HfZr₂S₂Te₃Se (space group #1) / HSE06+D3(BJ) (remark: doubtful: it includes the strain energy of another functional's geometry) / relative energy taking the Cm atomic ordering with 44% unlike-species pairs as zero -7.307 meV/atom
Ba₄Hg₂AsP₃ (space group #1), P1 order with 44% unlike pairs / HSE06 / relative energy taking the Cm atomic ordering with 44% unlike-species pairs as zero 3.584 meV/atom